First-principles data

* CH2CNCH2* on Al-terminated θ-CuAl2(001): rev-vdW-DF2 (remark: the surface itself rearranges) shortest C-Al distance (adsorbate C, surface Al) 2.07 angstrom, shortest N-Al distance (adsorbate N, surface Al) 1.89 angstrom, C–H bond length in the adsorbate 1.10 angstrom, C-C bond length of the adsorbed species 1.45 angstrom, longest intra-adsorbate C-N bond length 1.47 angstrom
* ring fragment cyclo[C(CH2CH3)CH2CH2CHCH] adsorbed on the Al-terminated RuAl(100) facet: rev-vdW-DF2 shortest C-Al distance (adsorbate C, surface Al) 2.09 angstrom, longest intra-adsorbate C-C bond length 1.55 angstrom
* AlMe3 adsorbed on bare α-Al2O3(0001), intact molecule, surface coverage 0.73 nm^-2: r²SCAN+rVV10 (remark: at best metastable, as a reacted form is lower in r2SCAN+rVV10) shortest adsorbate–surface C–Al distance 2.13 angstrom, shortest adsorbate–surface Al–O distance 1.91 angstrom, largest change in Al-C bond length on adsorption 0.295 angstrom, largest change in C-H bond length on adsorption 0.023 angstrom
* acac adsorbed on Al/Ni-terminated NiAl(110) precovered with 12.8 Al per nm², 0.94 nm² cell, acac: acetylacetonate: rev-vdW-DF2 (remark: the surface itself rearranges) shortest C-Al distance (adsorbate C, surface Al) 2.02 angstrom, shortest O-Al distance (adsorbate O, surface Al) 1.86 angstrom, longest intra-adsorbate C-C bond length 1.51 angstrom, longest intra-adsorbate C-O bond length 1.63 angstrom